Computed values

compound  system  method  remark  result
α-cristobalite SiO2(101) with 4.9 single silanols per nm²  C atom (in C2H6Al; bonded to 2 H, C and Al) of the adsorbed product of the step O-AlEt2* → O-AlHEt* + CH2=CH2 (earlier: AlEt3 monomer binds at O-H and loses Et as C2H6), coverage 0.61 per nm²  HSE06 ΔSCF on r2SCAN+rVV10 geometries  its lab check passed, but had no case like this; the product may have lower forms  C 1s BE (vs. E_vac of the adsorbate-free surface, one-point calibration to experiment) 288.91 eV
hydroxylated monoclinic HfO2(001), with 7.6 bridging OH per nm²  etch step *Hf + *OH + HF(g) + HF(g) → *Hf-F + HF(g) + H2O(g) (HF turning OH into H2O, with a second HF as the proton's relay), 1.06 nm² cell  RPBE//r2SCAN+rVV10  not checked against measurements  joint adsorption energy of both molecules prior to reaction, with negative values for bound states -0.52 eV; reaction energy from the separated reactants to the separated products -0.28 eV; minimum ΔE_rxn over the sites sampled (separated reactants → separated products) -0.57 eV; reaction energy before product desorption, relative to the separated reactants -1.01 eV